| Compound | Space group | Case | Method | max. atomic spin moment m_s [μ_B] |
|---|---|---|---|---|
| NaTl2CrCl6 | P-3m1 | (10-10) facet, 11.9 Å film | r²SCAN+rVV10 | 2.800 |
| Ga6P3As2Sb | Pm | neutral missing Ga atom (site 1 of 6), 24-atom cell | r²SCAN | 0.250 |
| Sr2IrNiO6 | I4/m | Lu substitutional on Sr, 1 in 8 | r²SCAN | 1.747 |
| MnC2O6 | R-3 | sheet, 2 layers | HISS | 2.843 |